Calculated properties

r2SCAN meta-GGA gives Ca2MnRh4P3 (P-4m2) a nearest neighbours (Rh–P) of 2.28 Å, a nearest neighbours (Mn–Rh) of 2.43 Å and a nearest neighbours (Ca–Rh) of 3.07 Å. r2SCAN meta-GGA gives Ga₂Ir₂Ti (Pmmn, no. 59) a volume of 16.0 Å³ per atom.